Simulation summary

* amorphous SiO2 with 4.1 OH per nm², trimethylindium adsorbed on a full inhibitor layer of (dimethylamino)trimethylsilane (bound by SiMe3(NMe2) + H* → SiC3H9* + C2H7N; 2.8 per nm²), 1.45 nm² cell: transition-state theory on r²SCAN+rVV10 (remark: not checked against measurements; one patch of a glass that a learned potential made; the slab has a lower form; with estimated vibrations) molecular desorption activation energy from the local Arrhenius slope at 250 °C 0.49 eV, log10 of the desorption prefactor of the molecularly adsorbed species in s⁻¹ at 250 °C 16.3, log10 of the molecular desorption rate constant in s⁻¹ at 150 °C 10.4, log10 of the molecular desorption rate constant in s⁻¹ at 250 °C 11.6, log10 of the molecular desorption rate constant in s⁻¹ at 350 °C 12.3